Q: What does r²SCAN give for a neutral C vacancy (site 4 of 4) in Hf5Ta2C7 (C2/m) (42-atom cell)?
A: The average displacement of first-nearest-neighbor atoms away from the defect site is 0.094 Å and the maximum host-atom displacement is 0.095 Å.

Task: estimate the GGA-PBEsol result for neutral antisite gold on the tin sublattice (Au(Sn)) (site 1 of 3) in AuSn4Sb3 (#31) (32-atom supercell).
Answer: average displacement of first-nearest-neighbor atoms away from the defect site -0.139 Å and maximum host-atom displacement 0.255 Å

Task: estimate the r²SCAN result for a neutral missing silver atom (v(Ag)) in AgGeAsO5 (#15) (32-atom supercell).
Answer: average displacement of first-nearest-neighbor atoms away from the defect site 0.005 Å and maximum host-atom displacement 0.085 Å

Task: estimate the r²SCAN result for a neutral missing platinum atom (v(Pt)) in CaPt4Ag (#216) (24-atom supercell).
Answer: average displacement of first-nearest-neighbor atoms away from the defect site 0.013 Å and maximum host-atom displacement 0.068 Å

Task: estimate the r²SCAN result for a neutral missing tantalum atom (v(Ta)) in TaMo7 (#123) (32-atom supercell).
Answer: average displacement of first-nearest-neighbor atoms away from the defect site -0.040 Å and maximum host-atom displacement 0.040 Å

Task: estimate the r²SCAN result for a neutral Se vacancy in Sr2Cu3Se2O2 (I4/mmm) (36-atom cell).
Answer: average displacement of first-nearest-neighbor atoms away from the defect site -0.242 Å and maximum host-atom displacement 0.249 Å

Q: What does r²SCAN give for a neutral missing lithium atom (v(Li)) (6-fold site) in NaLi4NBr2 (#166) (32-atom supercell)?
A: The average displacement of first-nearest-neighbor atoms away from the defect site is -0.257 Å and the maximum host-atom displacement is 0.629 Å.

Q: What does r²SCAN+D3(BJ) give for a neutral missing sulfur atom (v(S)) (site 1 of 4) in TiSnS4 (#164) (36-atom supercell)?
A: The average displacement of first-nearest-neighbor atoms away from the defect site is 0.355 Å and the maximum host-atom displacement is 0.375 Å.